Computed values

Formula  Symmetry  System  Functional  Remark  Result
TaNbAsP  Cm  neutral Nb vacancy (next to 4 As and 2 P), 36-atom cell  DFT-PBEsol  -  average displacement of first-nearest-neighbor atoms away from the defect site -0.068 Å; displacement d_max of the most displaced host atom 0.142 Å
C15 Cr2Nb  Fd-3m, no. 227  substitutional Ta on the Nb site, 25% Ta  DFT-PBEsol  -  cell parameter a 6.862 Å; ⟨d⟩ from the doped site to its 16 NNs 2.874 Å; volumetric strain based on volume per atom -0.116 %
Mo4S6TeSe  -  sheet  WC  doubtful  conduction band minimum below the vacuum level 4.25 eV
BiSbBr6  R3, no. 146  2D form, 1 layer  optB88-vdW  -  cleavage energy Ecl 0.25 J/m2